| Crystal | Symmetry | System | Method | Remark | Result |
|---|---|---|---|---|---|
| theta-Al2O3 | - | aluminum–oxygen divacancy, charge +2, spin 3/2, on the Al site with 4 O at a mean 1.77 Å and the O site with 3 Al at a mean 1.83 Å, about Cs symmetry, nucleus: Al with 6 O at 1.85 to 2.02 Å, 1.91 Å from the atom with the most spin, mean of 2 alike | r2SCAN on HSE06 geometries | the ground state is unsure | quadrupole coupling eQVzz/h of ²⁷Al 3.23 MHz; net spin on the atom (in its Voronoi cell) -0.007 electrons |
| Ir single atom on pristine 1H-phase MoS2 monolayer, free-standing | - | at the top of the penetration barrier | r2SCAN+rVV10 | - | distance from the sheet's mid-plane 0.67 Å; Bader charge of Ir 0.05 e; Hirshfeld moment of Ir 0.29 μB; net spin moment 1 μB; shortest Ir-S distance 2.27 Å; shortest Ir-Mo distance 2.46 Å |
| the gas-phase dissociative electron attachment e⁻ + AlMe2(StBu) → AlMe2⁻ + StBu | - | - | ωB97M-V//ωB97X-D3(BJ) | not checked against measurements | thermochemical threshold energy at 0 K 3.13 eV |
| gas-phase dissociative electron attachment e⁻ + SnH(OMe)2 → Sn(OMe)2⁻ + H | - | - | B2GP-PLYP-D3(BJ)//ωB97X-D3(BJ) | not checked against measurements | thermochemical threshold energy at 0 K 0.15 eV |
| OH-covered amorphous SiO2 (4.1 nm⁻²) | - | etch step (*O)3Si(OH) + HF(g) → (*O)2SiF(OH) + *OH (HF breaking the Si-O back bond), four-coordinate silicon site, initial bond distances to oxygen 1.59, 1.61, 1.64 and 1.65 Å, 1.45 nm² cell | transition-state theory on rev-vdW-DF2//r2SCAN+rVV10 | r2SCAN+rVV10 missed its lab check on barriers; a higher saddle may lie on the way; one patch of a glass that a learned potential made; one site of one small amorphous model; the surface is metastable, as it has a lower form | log10 of the rate of crossing the barrier in s⁻¹ (from the gas at 1 Torr, per free site, 250 °C) -4.2; log10 of the rate of crossing the barrier in s⁻¹ (from the gas at 1 Torr, per free site, 600 °C) -1.6; log10 of the rate constant of crossing the barrier in s⁻¹ (from the adsorbed state, 25 °C) -9.7; log10 of the rate constant of crossing the barrier in s⁻¹ (from the adsorbed state, 250 °C) -0.1; log10 of the rate constant of crossing the barrier in s⁻¹ (from the adsorbed state, 600 °C) 5.1 |
| amorphous In-Ga-Zn-O (In:Ga:Zn = 3:2:1) | - | O atom (bonded to 2 In and 1 Ga at 1.83 to 2.19 Å), sample 1, generated by quenching, no defect introduced | HSE06 on r2SCAN geometries | such values missed their lab check; a learned potential made the glass | quadrupole coupling C_Q of ¹⁷O 3.67 MHz |
| wurtzite-type Al0.67Sc0.33N doped with titanium on 4.17% of the cation sites and carbon on 4.17% of the anion sites | - | unstressed, one Al30Sc16Ti2C2N46 SQS, uniform polarity inversion across the flat-layer hexagonal state | DFT-LDA | the same calculation in r2SCAN+rVV10 missed its lab check; real films switch at far lower fields | intrinsic coercive field from the path's steepest slope (forward) 7.0 MV/cm; intrinsic coercive field from the path's steepest slope (backward) 5.6 MV/cm |
| an extra Mo atom in hydrogenated amorphous silicon nitride (SiN:H) with 20% H | - | charge 0, mean over cells' lowest sites | r²SCAN | not checked against measurements; the glass is a bond-switching model; the glass settled further in some cells | solution energy (against bulk Mo) 2.86 eV; solution energy (against a free Mo atom) -2.76 eV |
| bare Ru(0001) | - | reaction Hf(NO3)4 → HfN4O12* (with its ring open) at a full inhibitor layer of acetylacetone (enol) (bound by Hacac → C5H7O2* + ½ H2; 2.5 per nm²), less one molecule per cell,, 1.57 nm² cell | r2SCAN+rVV10 | other bonds change too | reacting N-O distance at the transition state 1.67 Å; reacting N-Ru distance at the transition state 1.88 Å; reacting O-Ru distance at the transition state 2.06 Å |
| Si | - | complex of a substitutional Au dopant and an interstitial F atom, C1-symmetric defect with net charge 0 | HSE06 at r2SCAN's lattice | the ground state's spin is unsure; further local modes may be missing | bond length F-Si (at the defect, 64-site cell, one k-point) 1.614 Å |
| 4-atom manganese nucleus on the clean GaN(10-10) surface | - | lowest-energy isomer identified, without surface reaction | HSE06+D3(BJ)//r2SCAN+rVV10 | the same calculation in r2SCAN+rVV10 missed its lab check; a much lower form may have been missed; the flat form isn't level | binding energy per atom against isolated adatoms (positive if bound) 0.18 eV; binding energy per atom against free atoms (positive if bound) 2.42 eV; energy to split into adsorbed clusters of 2 and 2 atoms 0.76 eV |
| fluorosilicate glass (SiOF) with 7% F (modelled as Si36F8O68) | - | reaction Si-O + HCl → Si-Cl + H-O of one molecule with one Si-O bond, at one 1.62 Å bond picked as typical, with the attacked Si bonded to 4 O, and the leaving O to 2 Si at an angle of 142° to the bond | transition-state theory on r2SCAN+rVV10 | not checked against measurements; the glass is a bond-switching model; the highest of 2 saddles; no tunnelling or back reaction | log10 of the prefactor in s⁻¹ (including the zero-point term, 900 °C) 11.2 |
| C incorporated interstitially at the interface of a commensurate heterostructure of tetragonal MoSi2(110) and Ta-terminated WC-type TaN(0001) | - | interfacial solute density of one atom per 0.71 nm², 4:9 surface cells in coincidence at 0.1°, TaN side strained by 2.8% and 2.5% | RPBE | the same calculation in r2SCAN missed its lab check; an idealized interface, with no sites tried inside the TaN; a lower, rearranged form isn't counted; the conductor would break within itself first | Rice-Wang change in the work of separation per solute atom (negative if embrittling) (solute on the MoSi2 fracture surface) -0.03 eV |
| Pbca-phase Hf0.5Zr0.5O2:Ge (Ge on 3.12% of cation sites) containing uncompensated vacancies on 3.12% of O sites | - | zero stress, one Zr16Hf15GeO62 special quasirandom structure (SQS) | r²SCAN | not checked against measurements | energy relative to the polar Pca21 phase -0.6 meV per formula unit |
| an O vacancy near the interface of SiO2 on 4H-SiC(11-20) | - | 4.7 Å into the amorphous SiO2 from interface 2, at a site bonded to 2 Si | r²SCAN | one site in one model; shallow levels aren't counted | stable charge with the Fermi level at the VBM of 4H-SiC 2 e; stable charge with the Fermi level at the CBM of 4H-SiC 0.00 e |
| gaseous Si(OH)3(OMe) | - | name: trihydroxy(methoxy)silane | binary-encounter-Bethe (BEB) theory on Hartree-Fock orbitals with an ωB97M-V threshold | not checked against measurements | electron-impact ionization rate coefficient (Maxwellian electrons, kT = 2 eV) 8.8e-17 m³/s; electron-impact ionization rate coefficient (Maxwellian electrons, kT = 3 eV) 1e-15 m³/s; electron-impact ionization rate coefficient (Maxwellian electrons, kT = 5 eV) 8.8e-15 m³/s; electron-impact ionization rate coefficient (Maxwellian electrons, kT = 10 eV) 5.9e-14 m³/s |
| the gas-phase ligand exchange TaF5 + Al(CH3)3 → Ta(CH3)F4 + Al(CH3)2F | - | - | ωB97M-V//ωB97X-D3(BJ) | not checked against measurements | reaction enthalpy at 298 K -36.5 kJ/mol; Gibbs energy of reaction at 100 °C and 1 bar -44.1 kJ/mol; Gibbs energy of reaction at 200 °C and 1 bar -46.2 kJ/mol; Gibbs energy of reaction at 300 °C and 1 bar -48.2 kJ/mol; Gibbs energy of reaction at 400 °C and 1 bar -50.3 kJ/mol |
| In(NMe2)3 adsorbed on bare bixbyite In2O3(111) | - | coverage 0.56 per nm², intact | r2SCAN+rVV10 | - | net Bader charge on the adsorbate 0.20 e; vacuum level shift on adsorption -0.89 eV |
| monoclinic HfO2 | P21/c | Si on Hf's site next to interstitial F, in its lowest form at each charge | HSE | not checked against measurements | lowest principal value of the elastic dipole (positive if it expands the crystal) (charge -1, Fermi level at the valence band top) 14.4 eV; middle principal value of the elastic dipole (positive if it expands the crystal) (charge -1, Fermi level at the valence band top) 20.6 eV; highest principal value of the elastic dipole (positive if it expands the crystal) (charge -1, Fermi level at the valence band top) 21.1 eV |
| gas-phase reaction e + AsBr → Br⁺ + As + 2e | - | - | ωB97M-V//ωB97X-D3(BJ) | not checked against measurements | thermochemical threshold energy at 0 K 14.28 eV |
| amorphous InGaZnO4 | - | Ga atom (bonded to 4 O; 2.36 Å from the defect) at an O vacancy (charge +2; the missing O was bonded to 1 In, 1 Ga and 1 Zn; nearest metals In at 2.1 Å, Zn at 2.2 Å, Ga at 2.4 Å, Zn at 2.9 Å and Zn at 3.0 Å) | r²SCAN | such values missed their lab check; a learned potential made the glass | quadrupole coupling C_Q of ⁷¹Ga 21.5 MHz; field-gradient asymmetry η 0.49 |
| the gas-phase dissociation SiH2⁻ → SiH⁻ + H | - | - | ωB97M-V//ωB97X-D3(BJ) | not checked against measurements | dissociation energy at 0 K 3.13 eV |
| C | Fd-3m | 1/6[11-2](111) slip, cut through the narrowly spaced double layer, i.e. the glide set | HSE06 on r2SCAN geometries | not checked against measurements | unstable stacking fault energy (relaxed only along the normal) 6284 mJ/m²; fault energy after the whole slip (relaxed only along the normal) 315 mJ/m² |
| atomic B adsorbed on Ni-terminated δ-Ni2Si(100) (axes b < a < c) | - | - | r2SCAN+rVV10//rev-vdW-DF2 | the same calculation in rev-vdW-DF2 missed its lab check | formation energy (against BH3(g) and H2(g)) -0.47 eV |